First-principles data

| formula | space group | system | functional | remark | result |
|---|---|---|---|---|---|
| AsOsZr | P-62m | (10-10) face, film 5.7 angstroms in thickness | DFT-PBEsol | - | DOS near E_F (about ±0.2 eV) 0.699 states/eV per atom |
| Ba3NiO4 | R-3c | S substituting for O (next to 6 Ba), on 1 of 16 sublattice sites | DFT-PBEsol | - | cell spin magnetic moment 8 μB; largest local magnetic moment (spin contribution) 1.245 μB |
| FeHfIrTi | F-43m | neutral vacancy on the Hf sublattice, supercell size: 32 atoms | SCAN+rVV10 | doubtful | DOS near E_F (about ±0.4 eV) 0.493 states/eV per atom; spin polarization near E_F 19.07 %; largest local magnetic moment (spin contribution) 1.676 μB |
| GeSc6Te5 | C2/m | - | MACE-MPA-0 (machine-learned potential) | - | polycrystalline shear modulus in the Voigt-Reuss-Hill approximation 33.18 GPa; modulus of elasticity (Hill average) 83.50 GPa; Poisson's ratio ν_H in the Hill approximation 0.258; longitudinal acoustic velocity (polycrystalline average) 4.344 km s⁻¹; transverse sound velocity v_t of the polycrystalline aggregate 2.480 km s⁻¹; Debye characteristic temperature from elastic data 280.1 K |
| Ti6ZnAs2 | P-62m | (10-10) surface, 11.9 Å film | SCAN+rVV10 | - | work function Φ 3.93 eV |
| BiMg6Sn5 | C2/m | Ge substituting for Sn (site 3 of 3), on 1 of 10 sublattice sites | PET-OMat-S (machine-learned potential) | - | substitution energy 0.18 eV |
| CuNi3 | R-3m | (11-20) face, film 7.4 angstroms in thickness | DFT-PBEsol | - | DOS near E_F (about ±0.2 eV) 1.451 states/eV per atom; spin polarization near E_F -77.97 %; largest local magnetic moment (spin contribution) 0.780 μB |
| C4MoSi2Ta | P3m1 | Ga substituting for Mo, on 1 of 4 sublattice sites | r2SCAN+SOC | - | substitution energy 0.37 eV |
| AuIn2Ni | P-3m1 | (11-20) face, film 4.2 angstroms in thickness | PBEsol+DMFT | - | theoretical band gap E_g 0.00 eV |
| NbRu5Ta2Ti2 | P4/mmm | (110) face, film 8.6 angstroms in thickness | DFT-r2SCAN | - | work function Φ 4.64 eV |
| Al6AsPSb4 | P1 | Sn substituting for Al (site 6 of 6), on 1 of 24 sublattice sites | PET-OMat-S (machine-learned potential) | - | substitution energy 1.00 eV |
| Pb5S4Se2Sn | P-3m1 | (10-10) face, film 10.9 angstroms in thickness | DFT-HSE06 | doubtful: it includes the strain energy of another functional's geometry | surface energy per unit area 0.31 J m⁻² |